* gaseous IrO2Br, name: bromodioxoiridium: PBE0-D3(BJ)//ωB97X-D3(BJ) (remark: not checked against measurements) ionization energy without geometry relaxation 10.22 eV, adiabatic ionization potential 10.07 eV, vertical electron affinity 2.22 eV, adiabatic electron affinity 2.63 eV, anion vertical electron detachment energy (VEDE) 2.93 eV
* Cl occupying a Si site at the coincidence-site-lattice Σ5 (210)[001] symmetric tilt boundary in fluorite NiSi2, substituting for Si 0.9 Å from the boundary plane, one solute atom per 1.30 nm²: r²SCAN (remark: not checked against measurements) ΔE_seg from a substitutional site in bulk NiSi2 (negative = attractive) -2.02 eV
* otherwise H-passivated GaN(0001) slab in which one Si replaces the nearest like top-layer atom not bonded to the reactive site, reaction CH3* + H* → CH4(g) (recombinative desorption) at two neighbouring top atoms (Ga-CH3 and Ga-H), H on three top atoms in four, 1.05 nm² cell: HSE06-D3(BJ)//r²SCAN+rVV10 (remark: r2SCAN+rVV10 missed its lab check on barriers) barrier height 2.81 eV, reverse reaction barrier relative to the adsorbed product state 0.55 eV
* polar orthorhombic (Pca21) ZrO2 with In on 6.25% of the cation sites and compensating vacancies on 1.56% of the O sites, (111) film at -2% biaxial strain, one quasi-random Zr30In2O63 cell, single domain, axis 1 the long one and 3 along the polarization as counted from fluorite: r²SCAN (remark: not checked against measurements) elastic constant C44 81 GPa, elastic constant C55 81 GPa, elastic constant C66 111 GPa
* low-density non-crystalline InGaZnO4 (mass density 5.24 g/cm³), O atom (bonded to 3 Ga and 1 Zn; 2.86 Å from the defect) at an O vacancy (charge 0; the missing O was bonded to 2 In and 1 Ga; nearest metals In at 1.7 Å, In at 1.8 Å, Ga at 2.2 Å, Ga at 2.9 Å and In at 3.4 Å): r²SCAN (remark: not checked against measurements; a learned potential made the glass; with the core hole its sign may differ) O 1s binding energy shift in the initial-state approximation, relative to the O mean in the pristine film 0.66 eV, initial-state O 1s core-level binding energy shift relative to the same atom in the defect-free structure -0.22 eV
* a-SiO2 surface, OH coverage 4.1 nm⁻², reaction O-H* + O-Ru(EtCp)* → (O)2Ru* + EtCpH (later ligand exchange; following O-H* + Ru(EtCp)(dmpd) → O-Ru(EtCp)* + Hdmpd; the grafted Ru is bonded to one O and one OH of the surface; dmpd = 2,4-dimethylpentadienyl), 1.45 nm² cell: r²SCAN+rVV10 (remark: not checked against measurements; may be largely strain; one patch of a glass that a learned potential made) reaction energy to the separated products 4.02 eV, reaction energy with products still adsorbed 0.63 eV, desorption energy of the gaseous product 3.39 eV
* cubic boron arsenide (F-43m, no. 216), defect pair of a missing arsenic atom and hydrogen in an interstitial position (V_{As}–H_{i}), in its lowest form at each charge: DD-r²SCAN (remark: not checked against measurements) ΔV_rel (q = +1, EF = EV) 3.3 Å3, relaxation volume of the defect with charge +1, electron chemical potential at the CBM 2.2 Å3, gradient of formation energy against tensile biaxial strain, (001) plane, charge +1, p-type limit (EF at VBM) -45 meV/%, strain derivative of the defect formation energy for uniaxial stress along [110] (tensile strain positive), charge state +1, EF at the VBM, minimum over defect orientations -35 meV/%, maximum strain derivative of the defect formation energy over orientations, uniaxial tension along [110], charge state +1, Fermi level at the VBM -10 meV/%
* reaction Ru(Me-amd)* + H* → Ru* + HMe-amd* on Ru(10-11), HMe-amd: N,N'-dimethylacetamidine, Me-amd: N,N'-dimethylacetamidinate: rev-vdW-DF2 (remark: this method missed its lab check; the saddle is only one stage's, and another may be higher; DFT didn't follow the whole path) energy barrier measured from the isolated adsorbed reactants 1.63 eV
* amorphous mixed oxide of indium, gallium and zinc in the atomic proportions 3:1:1, In atom (with a share of the trapped electrons; neighbours O at 2.24, 2.31, 2.34, 2.36 and 2.47 Å; nearest metal Zn at 3.04 Å; 3.02 Å from the defect) at interstitial H (charge -1; as a hydroxyl; nearest metals In at 2.7 Å, In at 2.7 Å, In at 3.0 Å, In at 3.3 Å and In at 3.5 Å): r²SCAN ΔSCF (remark: not checked against measurements; a learned potential made the glass; it may ionize in a larger cell; metals trap two of the electrons, and in HSE06 such forms are almost never as stable as charge +1; without the cell's charged background, about 0.2 eV higher per unit of positive charge) ΔBE(In 3d) relative to the In mean in the defect-free film -0.99 eV
* boron carbide (Cm, no. 8), oxygen in an interstitial position (O_{i}): HSE06 distance between O and its nearest neighbor B in the 0 charge state 1.38 Å
* dissociative ionization of gas-phase HfHF3 by electron impact to give HfF3⁺ + H + 2e⁻: r²SCAN-D4//ωB97X-D3(BJ) (remark: not checked against measurements) thermochemical threshold at 0 K 11.34 eV
* substitutional N on an O site with added F near the amorphous Al2O3/amorphous InGaZnO4 interface, 2.5 Å into the amorphous InGaZnO4 from interface 1: HSE06 (remark: one site in one model) total spin magnetic moment (q = -2) 0.00 μB
* wurtzite zinc oxide, antimony atom occupying a zinc lattice site (SbZn), in its lowest form at each charge: HSE06 (remark: not checked against measurements) lowest principal value of the elastic dipole tensor for q = +1, EF = E_VBM (positive = expansive) 7.2 eV, second-largest principal value of the elastic dipole tensor Pij at q = +1 with the Fermi level at the valence band edge (positive sign for expansion) 11.8 eV, highest elastic dipole principal value for the defect with charge +1, Fermi level at the top of the valence band (expansion positive) 12.3 eV
* two-atom system of uncharged Ca and Ga in free space, lowest electronic state found, spin-unrestricted: scalar-relativistic r²SCAN N↑ − N↓ at 0.2 Å separation 3, N↑ − N↓ at 0.25 Å separation 3, N↑ − N↓ at 0.3 Å separation 1, N↑ − N↓ at 0.35 Å separation 1, N↑ − N↓ at 0.4 Å separation 1, N↑ − N↓ at 0.45 Å separation 1
* 3C-silicon carbide (F-43m, no. 216), copper atom occupying a silicon lattice site (CuSi): r²SCAN with HSE06 band edges (remark: this method missed its lab check on levels) zero-phonon transition energy for hole capture by the q = -1 defect 1.59 eV, Franck-Condon shift dFC for capture of a hole by a center of charge -1 0.23 eV, ⟨ħω⟩ (h⁺ capture, initial q = -1) 77 meV, lower bound on the electron–phonon coupling strength (Huang–Rhys S) for hole capture at defect charge -1 3.0, classical nonradiative hole-trapping barrier (defect charge -1 before capture) 1.98 eV, FWHM at room temperature of the luminescence from hole capture by a centre of charge -1 0.33 eV
* wurtzite Al0.75Sc0.25N with B on 8.33% of the cation sites, (0001) film at -1% biaxial strain, one quasi-random Al32Sc12B4N48 cell, single domain: GGA-PBEsol (remark: not checked against measurements) piezoelectric coefficient e33 2.08 C m⁻², piezoelectric coefficient e31 -0.61 C m⁻², piezoelectric coefficient e15 -0.34 C m⁻², substrate-clamped piezoelectric coefficient (e31,f) -1.64 C m⁻²
* Mg at the Σ13 symmetric tilt grain boundary of fcc Cu with boundary plane (320) and tilt axis [001], most stable site, one solute atom per 0.69 nm²: r²SCAN nearest Cu neighbour distance from the Mg solute 2.71 Å, Mg solute charge from Bader analysis 1.59 e, Voronoi polyhedral volume of the Mg solute atom 14.4 Å3
* iridium (Fm-3m, no. 225), W_Ir at the 60° 1/2⟨110⟩ dislocation, Burgers vector 1/2⟨110⟩, line along ⟨110⟩, glide plane (111), one defect per 8.1 Å of line: GGA-PBEsol W nearest-neighbour distance at the dislocation core 2.66 Å, Löwdin charge on W at the dislocation core 0.22 e, lowest-energy site to core center distance 4.7 Å, Voronoi excess volume of its most favourable core site before segregation 4.3 %
* AlMe2Cl adsorbed on fluorinated α-Al2O3(0001), with 5.1 terminal F and 5.1 bridging F per nm², coverage 0.73 per nm², intact: ωB97M-V//r²SCAN+rVV10 (remark: not checked against measurements; counts from the monomer, though the vapour can be largely dimers) binding energy to the surface (negative if bound) -1.76 eV
* MoOCl4_ads on molybdenum (110): detailed balance with unit sticking on optB88-vdW//rev-vdW-DF2 (remark: the same calculation in rev-vdW-DF2 missed its lab check on binding energies; some starts fell apart, so it may be short-lived) log₁₀ of the desorption rate coefficient in s⁻¹ at 200 °C -45.6, log₁₀ of the desorption rate coefficient in s⁻¹ at 300 °C -34.7, log₁₀ of the desorption rate coefficient in s⁻¹ at 400 °C -27.0
* two-atom system of uncharged C and Sr in free space, lowest electronic state found, relative to the separate atoms: scalar-relativistic CCSD(T) (remark: not checked against measurements) interatomic potential at 1.5 Å 3.876 eV, interatomic potential at 1.6 Å 2.289 eV, interatomic potential at 1.8 Å 0.606 eV, interatomic potential at 2 Å -0.866 eV
* wurtzite-structure AlN containing 8.33 at.% gallium and 8.33 at.% lanthanum relative to total cations, stress-free, one quasi-random Al40Ga4La4N48 cell: r²SCAN+rVV10 CN_eff(N) 3.7, average bond distance of N to its bonded neighbors 1.911 Å
* gas-phase reaction Ag(C5Me5) → Ag + C5Me5: ωB97M-V//PBE0-D3(BJ) (remark: not checked against measurements) bond dissociation enthalpy at 298 K 109.5 kJ/mol, free energy change ΔG for the reaction at 298 K, 1 bar 67 kJ/mol, free energy change ΔG for the reaction at 500 K, 1 bar 38 kJ/mol, free energy change ΔG for the reaction at 700 K, 1 bar 8 kJ/mol
* reaction W((CH3)3CN)2* → W(CH3C(CH2)(CH3)N)((CH3)3CN)* + H* on W(110): optB88-vdW//rev-vdW-DF2 (remark: the same calculation in rev-vdW-DF2 missed its lab check) activation energy from the adsorbed reactant 0.98 eV
* (10-10) LaCl3 surface, top La atom (originally bonded to 8 Cl) carrying 1 PMe3, 1.96 nm² cell: r²SCAN+rVV10 QTAIM charge of the La atom 2.10 e, Σq_Bader over the ligands 0.14 e, Δz of the La atom (positive outward) 0.17 Å, shortest lanthanum–surface bond length 2.93 Å, number of surface bonds retained by the La atom 8
* gas-phase reaction As(CF3)3 → As(CF3)2 + CF3: PBE0-D3(BJ) bond dissociation enthalpy at 298 K 240.8 kJ/mol, ΔrS(298 K, 1 bar) 197 J/(mol K)
* CH3CHCH2* on Si-terminated t-WSi2(112): rev-vdW-DF2 (remark: this method missed its lab check) ΔE_ads (negative for stable adsorption) -1.34 eV, formation energy ΔEf with respect to gaseous CH4 and H2 1.49 eV
* interstitial F in amorphous In-Ga-Zn oxide (In:Ga:Zn = 1:4:1), at a site where it rests at charge -1 as a fluoride ion, with F bonded to Ga at 1.91 Å, In at 2.20 Å, Fermi level at the conduction band minimum, against ½F2: HSE06 (remark: a learned potential made the glass; not checked against measurements; one site in one model) charged-state formation energy (q = -1) -2.86 eV
* gas-phase reaction Li(MeCp) → Li + MeCp: a collision-limit estimate on CCSD(T)//PBE0-D3(BJ) (remark: not checked against measurements) log10 k∞ (s⁻¹), upper bound, 200 °C -20.7, log10 k∞ (s⁻¹), upper bound, 300 °C -14.1, log10 k∞ (s⁻¹), upper bound, 400 °C -9.4
* ionizing electron–molecule collision e + Mo(C2H4) → C2H4 + Mo⁺ + 2e in the gas phase: CCSD(T)//ωB97X-D3(BJ) (remark: not checked against measurements) thermochemical threshold at 0 K 7.80 eV
* cyclo[C(CCH2)CCCHCH]* -> CH2CC(C)CHCHC* on Ni/Si-terminated NiSi(111): optB88-vdW//rev-vdW-DF2 (remark: the same calculation in rev-vdW-DF2 missed its lab check; the surface itself rearranges; the barrier may be too low, as DFT didn't follow the whole path; a much lower path may exist) activation energy from the adsorbed reactant 2.03 eV
* gaseous CoH(NH2)(CO)3: ωB97X-D3(BJ) (remark: a species has a lower, rearranged form) dipole moment μ 0.76 D